Calculated properties

Formula; System; Method; Remark; Result
O-deficient, Ba-doped monoclinic ZrO2 (P21/c), 3.12% of cation sites holding Ba and 1.56% of O sites empty for charge neutrality; epitaxially strained to the (001) plane of the polar phase at -1% biaxial strain, in its own lowest-energy orientation, single Zr31BaO63 SQS; DFT (r2SCAN); not checked against measurements; "mean strain-clamped static permittivity, electronic plus ionic 20.0; static ε^S_33 in the film frame, long axis along the normal and twofold axis in the plane 17.1; tr(ε_∞)/3 4.86; lowest principal static dielectric constant at constant strain 16.7; ε_2^S (static, ε_1^S ≤ ε_2^S ≤ ε_3^S, principal values) 21.6; maximum principal static dielectric constant, strain-clamped 21.7"
m-phase ZrO2 (P21/c) containing lutetium at 6.25% and tantalum at 6.25% of all cations; cell and ions relaxed to zero stress, single Zr28Lu2Ta2O64 SQS cell; hybrid DFT (HSE06); -; "mean strain-clamped static permittivity, electronic plus ionic 19.5; lowest principal static dielectric constant at constant strain 16.3; ε_2^S (static, ε_1^S ≤ ε_2^S ≤ ε_3^S, principal values) 20.3; maximum principal static dielectric constant, strain-clamped 22.0"